First-principles data

Within GGA-PBEsol, monoclinic ZrSi<sub>4</sub>CGe<sub>4</sub> (#8) is found to have a mean distance from the Zr site to its first shell of neighbours of 2.158 Å.
Within GGA-PBEsol, monoclinic NbZr<sub>2</sub>CN<sub>2</sub> (#6) is found to have a mean distance from the Zr site to its first shell of neighbours of 2.238 Å.
monoclinic Zr<sub>3</sub>HfO<sub>8</sub> (#8) was studied in GGA-PBEsol, where its mean distance from the Zr site to its first shell of neighbours equals 2.067 Å.